Computed values

Crystal & Space group & Case & Functional & Remark & Result \\
\hline
BaPdZn2Ga & Imm2 & at 2 GPa & DFT-HSE06 & - & lowest Γ-point phonon frequency excluding acoustic modes (imaginary reported as negative) 30.69 cm-1 \\
Nb$_{3}$Sc$_{2}$Zn & #123 & keeping the Zr$_{3}$Sc$_{2}$Zn lattice & PET-OMat-S (machine-learned potential) & - & lowest Γ-point phonon frequency excluding acoustic modes (imaginary reported as negative) 72.68 cm-1 \\
MnFe$_{2}$Al$_{3}$ & #123 & external pressure of 8 GPa & PET-OMat-S (machine-learned potential) & without LO-TO splitting & highest-frequency Γ mode without LO–TO splitting 369 cm-1 \\
ZrVW & Imma & - & DFT-r2SCAN & - & calculated band gap 0.00 eV \\
ScHfSnN & #186 & - & mBEEF & - & density of states within about 0.2 eV of the Fermi energy 0.378 states/eV per atom \\
Cs2LiAlCl6 & Fm-3m & +2.25% biaxial strain in the (111) plane, other dimensions held & PET-OMAD-S+D3(BJ) (machine-learned potential) & without LO-TO splitting & highest-frequency Γ mode without LO–TO splitting 337 cm-1 \\
RbNaBe$_{2}$P$_{2}$ & #99 & - & r2SCAN+D4 & doubtful & ⟨ε$_{∞}$⟩ 6.648; mean long-wavelength refractive index 2.578 \\
BCl & #137 & - & DD-RSH-CAM & - & calculated minimum direct band gap 6.324 eV \\
FeSi-type AuBe & - & - & DFT-PBEsol & doubtful: the k-mesh, or the interpolation on it, may be too coarse & density of states within about 0.2 eV of the Fermi energy 0.233 states/eV per atom \\
orthorhombic chromium monoboride & - & strained +3.6% in shear between [100] and [010] & DFT-r2SCAN & - & density of states within about 0.2 eV of the Fermi energy 0.607 states/eV per atom; average Fermi velocity 3.610 10⁵ m/s; strain energy per atom 7.967 meV per atom; σ$_{shear}$ 8.586 GPa \\
α-zinc pyrovanadate & #15 & strained +1.5% in shear between [010] and [100] & optB88-vdW & - & calculated minimum direct band gap 2.550 eV \\
tetragonal B2 La2 N2 Ni1 Pt1 & #115 & - & DFT-PBEsol & - & density of states within about 0.2 eV of the Fermi energy 0.393 states/eV per atom; Voigt–Reuss–Hill shear modulus 79.38 GPa; Hill-averaged Young's modulus 206.9 GPa; elastic stiffness c11 252.1 GPa; elastic stiffness c12 147.1 GPa; elastic stiffness c13 119.5 GPa \\